Computed values

## calcite-type gallium borate, N substituting for O (N_O), doped with 4.17% nitrogen
LDA results
net spin moment of the cell: 1 μB
largest spin moment on one atom: 0.531 μB

## ordered Zr0.8Ti0.2C (C2/m)
PW91 results
density of states within about 0.2 eV of the Fermi level: 0.155 states/eV per atom

## α-silicon nitride, neutral Si self-interstitial (Si_i), 28-site supercell
PBE0@PBE results
calculated gap between filled and empty levels: 2.416 eV

## PtSTe, two-dimensional crystal
PBE results
remark: doubtful
ionization potential: 6.28 eV

## HfO2 (Pca21), (100) surface, 10.5 Å film
PBEsol results
surface energy: 1.54 J/m²

## hcp Zn (P63/mmc), (0001) surface, 7.4 Å film
PBEsol results
remark: doubtful: it includes the strain energy of another functional's geometry
surface energy: 0.64 J/m²
experiment: surface energy 0.4 J/m² (single crystal, (0001) face, 298 K, approximate value, cleavage)

## ZrSnSe4 (Imma), neutral Zr-on-Sn antisite (Zr_Sn), 24-site supercell
rSCAN results
density of states within about 0.4 eV of the Fermi level: 0.183 states/eV per atom

## Y3Sc2GaN6 (P3m1), neutral Ga-on-Sc antisite (Ga_Sc) (site 1 of 2), 36-site supercell
PBEsol results
calculated widest gap near the Fermi level: 0.387 eV
calculated gap between filled and empty levels: 0.387 eV

## Zr4CN3 (Pm-3m)
MACE-MPA-0 (machine-learned potential) results
shear modulus (Hill average): 156.9 GPa
Young's modulus (Hill average): 388.2 GPa
energy of mixing from ZrN and ZrC in the Fm-3m structure: -54.84 meV/atom
Poisson's ratio (Hill average): 0.237
longitudinal speed of sound in a polycrystal: 8.049 km/s
transverse speed of sound in a polycrystal: 4.726 km/s

## (11-20) AuNiPdSn surface (P3m1), t_film = 8.0 Å
r²SCAN results
remark: doubtful: it includes the strain energy of another functional's geometry
surface energy: 1.10 J/m²

## ordered HfSnS1.5Se2.5 (Cm), two-dimensional crystal, thickness 1 layer
r²SCAN+rVV10 results
hole mass (harmonic mean over directions): 0.341 m_e

## ordered Al0.5Ga0.5BP2 (P-42m)
PET-OMAD-S+D3(BJ) (machine-learned potential) results
bulk modulus: 118 GPa

## (11-20) CoPtNi surface (P3m1), t_film = 3.9 Å
PBEsol results
mean distance to the nearest neighbour: 2.381 Å
distance between the film's outermost nuclei: 2.671 Å
shortest distance between two atoms: 2.209 Å

## Fe6CoPtPd2Ni2 (Cm)
EAM (force field) results
transverse speed of sound in a polycrystal: 2.123 km/s
elastic Debye temperature: 308.7 K

## ordered W0.5Mo0.5Te2, two-dimensional crystal
optB88-vdW results
work function: 4.66 eV

## ordered W0.5Mo0.5Se2 (C2/m), two-dimensional crystal, 2 layers thick
r²SCAN+D3(BJ) results
electron affinity: 3.88 eV

## Fe2CoNi3O8 (R-3m)
PET-OMat-S (machine-learned potential) results
elastic Debye temperature: 540.5 K

## SnSi2Ge3 (Imm2)
PBE results
remark: doubtful: the gap is so narrow that the bands may be inverted
hole mass (harmonic mean over directions): 0.086 m_e

## Sb2SeSTe (P2/m), two-dimensional crystal, 3 layers thick
PBEsol+D3(BJ) results
ionization potential: 5.30 eV

## NbAl12 (Im-3)
PBE results
calculated band gap: 0.00 eV

## MgSnO2 (P21/m), (010) surface, 3.5 Å film
LDA results
remark: doubtful: it includes the strain energy of another functional's geometry
surface energy: 0.91 J/m²

## PbGe7 (P3m1), neutral vacant Ge site (Va_Ge) (site 3 of 7), 32-site supercell
PBEsol results
mean outward shift of the defect site's first shell of neighbours: -0.432 Å
largest shift of a host atom: 0.454 Å

## (100) MgSb2 surface (P21/m), t_film = 9.1 Å
PBEsol results
density of states within about 0.2 eV of the Fermi level: 0.442 states/eV per atom

## ordered Ge0.375Si0.625 (Cmm2), neutral vacant Si site (Va_Si) (site 3 of 3), 32-site supercell
r²SCAN results
mean outward shift of the defect site's first shell of neighbours: -0.239 Å
largest shift of a host atom: 0.415 Å

## TaMoS2Te2 (P-6m2)
PBE results
density of states within about 0.4 eV of the Fermi level: 0.527 states/eV per atom

## (10-10) hafnium monosilicide surface (P63/mmc), t_film = 9.7 Å
PBE results
work function: 4.47 eV

## (0001) Ag3Cd surface (P63/mmc), t_film = 9.5 Å
MACE-MPA-0 (machine-learned potential) results
surface energy: 0.65 J/m²

## (10-10) CoAl2 surface (P-3m1), t_film = 9.5 Å
PBE results
net moment: 0.43 μB per atom

## TiTaAlC (P-3m1)
r²SCAN results
lattice constant a: 3.068 Å
lattice constant c: 13.84 Å

## CsLaZnTe3 (Cmcm)
PET-MAD-S 1.6 (machine-learned potential) results
shear modulus (Hill average): 8.14 GPa
Young's modulus (Hill average): 21.04 GPa
Poisson's ratio (Hill average): 0.292
longitudinal speed of sound in a polycrystal: 2.343 km/s
transverse speed of sound in a polycrystal: 1.270 km/s
elastic Debye temperature: 123.9 K

## BiSb3Se6 (Cm)
PBE+D3(BJ) results
lattice constant a: 7.028 Å
lattice constant b: 4.053 Å
lattice constant c: 18.88 Å
density: 6.521 g/cm³
mean distance to the nearest neighbour: 2.848 Å
mean distance from Bi to its 6 nearest neighbours: 2.953 Å

## (111) CoAl3 surface (Pm-3m), t_film = 8.7 Å
PBEsol results
density of states within about 0.2 eV of the Fermi level: 0.555 states/eV per atom